AlAs0.6875P0.3125/GaAs0.625P0.375 on GaAs(001) | HSE06 + SOC | electron barrier from the first layer into the second: 0.253 eV | hole barrier from the first layer into the second: -0.577 eV | theoretical first layer's gap: 1.93 eV | theoretical second layer's gap: 1.61 eV
Pm-3n Cr3Si(100) on Fm-3m Pd(100) | r2SCAN+rVV10 | work of separation: 4.53 J/m² | shortest distance across: 2.35 Å | contact potential: -0.259 eV
NbBO₄ (110) [I4₁/amd]/TeO₂ (100) [P4₁2₁2] junction | r2SCAN+rVV10 with HSE06 band edges | valence offset (film less substrate): -1.41 eV | conduction offset (film less substrate): -1.23 eV
AlF₃ (10-14) [R-3c]/SiO₂ (10-11) [P3₂21] junction, coincidence cell 2 | r2SCAN+rVV10 | shortest distance across: 1.58 Å
amorphous ZrO₂–Fe₃Cd interface | r²SCAN (remark: a learned potential made the glass; this method failed a lab check: effective work function on HfO₂) | effective work function: 3.92 eV
In (101)–SrMoO₄ (112) (scheelite structure) interface | r2SCAN+rVV10 | spacing: 2.07 Å
La₂BiO₂ (103) [I4/mmm]/Pt₃Si (110) [C2/m] junction | r2SCAN+rVV10 | work of separation: 1.96 J/m² | shortest distance across: 1.71 Å | contact potential: -1.98 eV
amorphous HfSiO₄–HfTi interface | r²SCAN (remark: a learned potential made the glass; this method failed a lab check: effective work function on HfO₂) | effective work function: 4.04 eV
Fdd2 PdF4(100) on P63/mmc WSe2(0001), fit 2 | r2SCAN+rVV10 | work of separation: 0.833 J/m² | shortest distance across: 2.67 Å | interface dipole: 5.05 eV
Ba₂In₂O₅ (100) [Ima2]/CaHCl (001) [P4/nmm] junction | r2SCAN+rVV10 | work of separation: 0.661 J/m² | shortest distance across: 2.28 Å | interface dipole: -1.37 eV
NiSb (10-10) [P6₃/mmc]/AlP (100) [F-43m] junction | r2SCAN+rVV10 | shortest distance across: 2.20 Å | interface dipole: -0.782 eV
Ta₂N (10-10) [P-31m]/CdP₂ (010) [Pna2₁] junction | r2SCAN+rVV10 | shortest distance across: 2.48 Å | interface dipole: -0.280 eV
LaOBr/MoO₃ bilayer | r2SCAN+rVV10 with HSE06 band edges | electron barrier from the lower sheet into the upper: 4.21 eV
ScS (100) [Fm-3m]/CdS (10-10) [P6₃mc] junction | r2SCAN+rVV10 (remark: this method failed a lab check: work of separation) | work of separation: 0.710 J/m²
Pnma CaTiO3(010) on I-4 ZnGa2S4(100) | r2SCAN+rVV10 with HSE06 band edges | valence offset (film less substrate): 2.12 eV | conduction offset (film less substrate): 2.47 eV
amorphous HfO₂–MnPt interface | r2SCAN with HSE06 band edges (remark: a learned potential made the glass; doubtful) | hole barrier: 3.29 eV